First-principles data

When the (11-20) surface of Zn3Al [R-3m] (7.0 Å film) is calculated with GGA-PBEsol, the electron work function is 4.2 eV.
When the (10-10) surface plane of Ba$_{6}$Pt$_{2}$Au [#162] (film 6.8 angstroms in thickness) is calculated with HSE, the electron work function is 2.2 eV.